## third transition state in the aqueous cleavage of the Si-O bond of Si(OSi(OH)3)F2-OSi(OH)3 (a cluster model of SiO2) by HF2⁻, 3 further explicit waters, etchant at 1 mol/L, associative path; at this point: H transfer
ωB97M-V/SMD//B3LYP-D4 results
Wiberg bond index of the Si–O bond to the leaving group: 0.41
IAO partial charge of the central Si: 1.96 e
leaving-oxygen IAO charge: -0.92 e

## third transition state in the aqueous cleavage of the Si-O bond of Si(OH)F2-OH by H2F3⁻, 3 further explicit waters, etchant at 1 mol/L, associative path; at this point: Si-O breaks
ωB97M-V/SMD//B3LYP-D4 results
Wiberg bond index of the Si–O bond to the leaving group: 0.05
IAO partial charge of the central Si: 2.11 e
leaving-oxygen IAO charge: -0.84 e

## second activated complex formed when an aqueous HF2⁻ ion cleaves the silicon–oxygen bond of the SiO2 model compound Si(OSiH3)(OH)2-OSiH3, no further explicit waters, etchant at 1 mol/L, associative path; at this point: Si-O breaks and H transfer
ωB97M-V/SMD//B3LYP-D4 results
Wiberg bond index of the Si–O bond to the leaving group: 0.25
IAO partial charge of the central Si: 1.94 e
leaving-oxygen IAO charge: -0.91 e

## first transition state in the aqueous cleavage of the Si-O bond of Si(NH2)(OH)2-OSiH3 (a cluster model of silicon oxynitride) by water (helped by NH3), 3 further explicit waters, etchant at 1 mol/L, associative path; at this point: Si-O forms and H transfer
ωB97M-V/SMD//B3LYP-D4 results
Wiberg bond index of the Si–O bond to the leaving group: 0.69
IAO partial charge of the central Si: 1.84 e
leaving-oxygen IAO charge: -1.02 e
Wiberg bond order of the Si–O bond being formed: 0.23

## first transition state for Si–O bond cleavage in Si(OH)3-OSi(OH)3 (SiO2 cluster model) by HF in water, 4 further explicit waters, etchant at 1 mol/L, associative path; at this point: Si-F forms
ωB97M-V/SMD//B3LYP-D4 results
Wiberg bond index of the Si–O bond to the leaving group: 0.70
IAO partial charge of the central Si: 1.93 e
leaving-oxygen IAO charge: -1.02 e
Wiberg bond order of the Si–F bond being formed: 0.20

## the second transition state in the aqueous cleavage of the Si-O bond of SiF3-OSiH3 (a cluster model of SiO2) by H3PO4, 1 further explicit water, etchant at 1 mol/L, associative path; at this point: Si-O forms
ωB97M-V/SMD//B3LYP-D4 results
Wiberg bond index of the Si–O bond to the leaving group: 0.61
IAO partial charge of the central Si: 1.98 e
leaving-oxygen IAO charge: -1.01 e
Wiberg bond order of the Si–O bond being formed: 0.15

## the intermediate in the aqueous cleavage of the Si-O bond of Si(GeH3)3-OH (a cluster model of SiGe) by acid hydrolysis with H3O⁺, 3 further explicit waters, etchant at 1 mol/L, associative path; at this point: adduct
ωB97M-V/SMD//B3LYP-D4 results
Wiberg bond index of the Si–O bond to the leaving group: 0.23
IAO partial charge of the central Si: 0.51 e
leaving-oxygen IAO charge: -0.73 e

## second transition state in the aqueous cleavage of the Si-O bond of Si(OH)2-O in the ring Si(OH)2O(SiH2O) (a cluster model of strained SiO2) by OH⁻ with N(CH3)4⁺, 3 further explicit waters, etchant at 1 mol/L, its parts already together, associative path; at this point: Si-O breaks
ωB97M-V/SMD//B3LYP-D4 results
Wiberg bond index of the Si–O bond to the leaving group: 0.31
IAO partial charge of the central Si: 1.85 e
leaving-oxygen IAO charge: -1.06 e

## second intermediate in the aqueous cleavage of the Si-O bond of Si(OH)3-OSn(OH)3 (a cluster model of a silicate of Sn) by water, 3 further explicit waters, in pure water, associative path; at this point: adduct
ωB97M-V/SMD//B3LYP-D4 results
Wiberg bond index of the Si–O bond to the leaving group: 0.42
IAO partial charge of the central Si: 1.88 e
leaving-oxygen IAO charge: -0.84 e

## the fourth transition state in the aqueous cleavage of the Si-O bond of SiF3-OSi(OH)F2 (a cluster model of SiO2) by water (helped by H3PO4), 3 further explicit waters, etchant at 1 mol/L, associative path; at this point: Si-O breaks
ωB97M-V/SMD//B3LYP-D4 results
Wiberg bond index of the Si–O bond to the leaving group: 0.24
IAO partial charge of the central Si: 2.07 e
leaving-oxygen IAO charge: -0.88 e

## second intermediate in the aqueous cleavage of the Si-O bond of SiF3-OSi(OH)3 (a cluster model of SiO2) by acetic acid, 3 further explicit waters, etchant at 1 mol/L, associative path; at this point: adduct
ωB97M-V/SMD//B3LYP-D4 results
Wiberg bond index of the Si–O bond to the leaving group: 0.53
IAO partial charge of the central Si: 1.95 e
leaving-oxygen IAO charge: -1.01 e

## second transition state in the aqueous cleavage of the Si-O bond of SiF3-OSn(OH)3 (a cluster model of a silicate of Sn) by acid hydrolysis with H3O⁺, 3 further explicit waters, etchant at 1 mol/L, associative path; at this point: 2 H transfers
ωB97M-V/SMD//B3LYP-D4 results
remark: a structure keeps a stray imaginary mode
Wiberg bond index of the Si–O bond to the leaving group: 0.63
IAO partial charge of the central Si: 2.01 e
leaving-oxygen IAO charge: -0.93 e